First-principles data

crystal; symmetry; case; theory; result
Ni3Pd; #12; +2.4% [001] uniaxial strain, lateral dimensions fixed; MEAM (force field); "ΔE vs. the undeformed cell 5.054 meV per atom; uniaxial stress (+ tensile, − compressive) 5.474 GPa"
Al2AsInP4; #156; -; GFN1-xTB (tight binding); min. optical phonon freq. at Γ (imag. as negative) 56.16 cm^-1
BiClMn2; #187; -; PBE+rVV10L; net spin moment 0.00 μ_B/atom
ZnGeN2; R3m; -; GGA-PBE; min. optical phonon freq. at Γ (imag. as negative) 113.3 cm^-1